Simulation summary

Crystal  Symmetry  Theory  Result
intermetallic Ca2MgAu4Ga3  P-4m2  DFT (r2SCAN)  shortest Au–Ga distance 2.51 Å; shortest Mg–Au distance 2.68 Å; shortest Ca–Ga distance 3.29 Å
C14H28Li4O20  P-1  r2SCAN+rVV10  shortest H–O distance 0.98 Å; shortest H–C distance 1.08 Å; shortest C–O distance 1.26 Å; first-neighbor distance r(C–C) 1.38 Å; shortest Li–O distance 1.93 Å
Y2TeO6  P21/c  DFT (r2SCAN)  shortest Te–O distance 1.90 Å; shortest Y–O distance 2.22 Å
intermetallic FeNi2Cu  Pmmm  DFT (r2SCAN)  shortest Fe–Ni distance 2.48 Å; shortest Ni–Cu distance 2.48 Å
Y8CAs3Te3  R-3m  r2SCAN+rVV10  shortest Y–C distance 2.55 Å; shortest Y–As distance 2.81 Å; shortest Y–Te distance 3.08 Å
intermetallic Mn2Pd3Pt3  Pmmm  DFT (r2SCAN)  shortest Mn–Pd distance 2.76 Å; shortest Pd–Pt distance 2.76 Å; first-neighbor distance r(Pt–Pt) 2.76 Å
intermetallic Sc5Mg2Pd2Ga  P4/mbm  DFT (r2SCAN)  shortest Sc–Pd distance 2.67 Å; shortest Sc–Ga distance 2.87 Å; shortest Mg–Pd distance 3.09 Å
ZnSc2(SeO3)4  Pc  DFT (r2SCAN)  shortest Se–O distance 1.66 Å; shortest Zn–O distance 1.99 Å; shortest Sc–O distance 2.02 Å
cesium cerium sulfide Cs2Ce2S5  Cmce  r2SCAN+rVV10  shortest Ce–S distance 2.70 Å; shortest Cs–S distance 3.46 Å
Ho5Mg24  I-43m  DFT (r2SCAN)  first-neighbor distance r(Mg–Mg) 2.86 Å; shortest Ho–Mg distance 3.22 Å
NdWO4Cl  C2/m  DFT (r2SCAN)  shortest W–O distance 1.76 Å; shortest Nd–O distance 2.40 Å; shortest Nd–Cl distance 2.81 Å
intermetallic V8Mn2Fe  C2/m  DFT (r2SCAN)  shortest V–Mn distance 2.50 Å; first-neighbor distance r(V–V) 2.50 Å; shortest V–Fe distance 2.52 Å
C16H13Cl5CoN4  P-1  r2SCAN+rVV10  shortest N–H distance 1.03 Å; shortest C–H distance 1.08 Å; shortest C–N distance 1.32 Å; first-neighbor distance r(C–C) 1.36 Å; shortest H–Cl distance 2.15 Å; shortest Co–Cl distance 2.25 Å
silver cadmium zinc fluoride Ag2CdZnF8  P-1  DFT (r2SCAN)  shortest Zn–F distance 1.97 Å; shortest Ag–F distance 2.08 Å; shortest Cd–F distance 2.17 Å
Li3B5O8(OH)2  P41212  DFT (r2SCAN)  shortest H–O distance 0.97 Å; shortest B–O distance 1.36 Å; shortest Li–O distance 1.96 Å
AuSb4Te7  P-3m1  r2SCAN+rVV10  shortest Au–Te distance 2.90 Å; shortest Sb–Te distance 3.00 Å
barium gallium selenide Ba2GaSe4  P21/c  r2SCAN+rVV10  shortest Ga–Se distance 2.35 Å; first-neighbor distance r(Se–Se) 2.39 Å; shortest Ba–Se distance 3.23 Å
strontium indium oxide Sr3InO  P63/mmc  r2SCAN+rVV10  shortest Sr–O distance 2.54 Å; shortest Sr–In distance 3.67 Å
potassium zinc titanium selenide KZnTiSe3  P21/m  r2SCAN+rVV10  shortest Zn–Se distance 2.39 Å; shortest Ti–Se distance 2.51 Å; shortest K–Se distance 3.26 Å
Sr2CuRuO6  C2/m  DFT (r2SCAN)  shortest Ru–O distance 1.94 Å; shortest Cu–O distance 1.98 Å; shortest Sr–O distance 2.49 Å
intermetallic CoRhIr4  Pmmn  DFT (r2SCAN)  shortest Co–Ir distance 2.66 Å; first-neighbor distance r(Ir–Ir) 2.66 Å; shortest Rh–Ir distance 2.68 Å
Li7N2Cl  R-3m  DFT (r2SCAN)  shortest Li–N distance 1.91 Å; shortest Li–Cl distance 2.51 Å
CsAlP2Se3S4  C2  r2SCAN+rVV10  shortest P–S distance 2.02 Å; shortest P–Se distance 2.17 Å; shortest Al–S distance 2.41 Å; shortest Cs–Se distance 3.61 Å
C18H28CuN6O10  P-1  r2SCAN+rVV10  shortest H–O distance 0.98 Å; shortest N–H distance 1.02 Å; shortest H–C distance 1.08 Å; shortest N–O distance 1.23 Å; shortest C–O distance 1.26 Å; first-neighbor distance r(C–C) 1.38 Å